r²SCAN+U predicts that monoclinic Na2Mn2O(AsO4)2 [Cm] (element: Na) has a mean binding energy of the Na of 3.91 eV per atom, a mean voltage for removing all the Na of 3.91 V, a swelling with the Na, against the emptied crystal of 2.6 %, an energy above rivals with all the Na removed of 164 meV per atom and a mean voltage of taking out all its Na of 3.91 V.